Computed values

Hg2Zn2TeSSe2 (P3m1), 3 + 3 superlattice / Stillinger-Weber (force field) / bulk modulus B: 67 GPa
TiAl (P-6m2), 1 + 1 superlattice / revPBE (remark: doubtful: the average over energy may be far from the value at the Fermi level itself, and can even change the other way) / DOS near EF (about ±0.4 eV): 1.060 states/eV per atom
PbGeSn2S2Se2 (P4/mmm, No. 123), 1 + 1 superlattice / LAK / cell volume per atom: 27.4 Å3/atom
MoSSe, sheet / HSEsol (remark: doubtful) / E_vac − E_VBM: 5.77 eV